{"compound": "Si2TeS3", "space_group": "C2", "method": "optB88-vdW", "reciprocal of the direction-averaged inverse hole effective mass [m_0]": 1.836}
{"compound": "Na2GaAlO4", "space_group": "P-3m1", "method": "DFT-PBE", "reciprocal of the direction-averaged inverse hole effective mass [m_0]": 1.337}
{"compound": "M-type lutetium tantalate", "method": "DFT-PBE", "reciprocal of the direction-averaged inverse hole effective mass [m_0]": 1.918}
{"compound": "Y2TaNbO8", "space_group": "P2", "system": "1 + 1 superlattice", "method": "DFT-PBE", "reciprocal of the direction-averaged inverse hole effective mass [m_0]": 1.814}
{"compound": "matlockite-type BaFBr", "space_group": "#129", "method": "DFT-PBEsol", "reciprocal of the direction-averaged inverse hole effective mass [m_0]": 1.052}
{"compound": "Ge₂SnSiO₈", "space_group": "#1", "system": "1 + 1 superlattice", "method": "DFT (r2SCAN)", "reciprocal of the direction-averaged inverse hole effective mass [m_0]": 3.362}
{"compound": "HZO", "space_group": "#115", "method": "GLLB-SC", "remark": "doubtful", "reciprocal of the direction-averaged inverse hole effective mass [m_0]": 1.612}
{"compound": "Ag₂AlInTe₄", "space_group": "#82", "system": "1 + 1 superlattice", "method": "DFT (LDA)", "reciprocal of the direction-averaged inverse hole effective mass [m_0]": 0.154, "maximum zone-centre phonon frequency ω_max of the modelled cell [1/cm]": 301.0}
{"compound": "SrPbBiTaO₆", "space_group": "#8", "system": "1 + 1 superlattice", "method": "DFT (r2SCAN)", "remark": "doubtful", "reciprocal of the direction-averaged inverse hole effective mass [m_0]": 0.740}
{"compound": "CaCl2-type calcium bromide", "method": "DFT-PBEsol", "reciprocal of the direction-averaged inverse hole effective mass [m_0]": 0.864}
{"compound": "CdHgZn2S2Se2", "space_group": "P3m1", "system": "2 + 2 superlattice", "method": "SCAN", "reciprocal of the direction-averaged inverse hole effective mass [m_0]": 0.322}
{"compound": "Al₂Ga₂P₂AsSb", "space_group": "#5", "system": "1 + 1 superlattice", "method": "DFT-PBEsol", "reciprocal of the direction-averaged inverse hole effective mass [m_0]": 0.222}
{"compound": "TlPbI3", "space_group": "Cmcm", "method": "DFT-PBEsol", "remark": "doubtful", "reciprocal of the direction-averaged inverse hole effective mass [m_0]": 0.636}
{"compound": "LaBiTe₂F₂", "space_group": "#156", "system": "1 + 1 superlattice", "method": "DFT (r2SCAN)", "reciprocal of the direction-averaged inverse hole effective mass [m_0]": 0.993}
{"compound": "MgCdO2", "space_group": "P-4m2", "method": "PBE+D3", "reciprocal of the direction-averaged inverse hole effective mass [m_0]": 0.593}
{"compound": "YNbO4", "space_group": "P2/c", "method": "SCAN", "reciprocal of the direction-averaged inverse hole effective mass [m_0]": 1.721}
{"compound": "scandium tantalate", "space_group": "#65", "method": "DFT (r2SCAN)", "reciprocal of the direction-averaged inverse hole effective mass [m_0]": 2.080}
{"compound": "cubic aluminium phosphide", "method": "DFT-PBEsol", "reciprocal of the direction-averaged inverse hole effective mass [m_0]": 0.346}
{"compound": "GaAlAs₂", "space_group": "#156", "method": "GLLB-SC", "reciprocal of the direction-averaged inverse hole effective mass [m_0]": 0.216}
{"compound": "tungsten sulfoselenide", "space_group": "#164", "system": "2 + 2 superlattice", "method": "DFT (LDA)", "reciprocal of the direction-averaged inverse hole effective mass [m_0]": 0.772}
{"compound": "GaAlP₂", "space_group": "#115", "method": "DFT-PBE", "reciprocal of the direction-averaged inverse hole effective mass [m_0]": 0.284}
{"compound": "Mg₂Zn₂S₂SeTe", "space_group": "#1", "system": "2 + 2 superlattice", "method": "DFT-PBE", "reciprocal of the direction-averaged inverse hole effective mass [m_0]": 0.438}
{"compound": "LiScS₂", "space_group": "#187", "method": "DFT-PBEsol", "reciprocal of the direction-averaged inverse hole effective mass [m_0]": 0.719}
{"compound": "NaAgIn₂Se₄", "space_group": "#82", "system": "1 + 1 superlattice", "method": "DFT (r2SCAN)", "reciprocal of the direction-averaged inverse hole effective mass [m_0]": 0.412}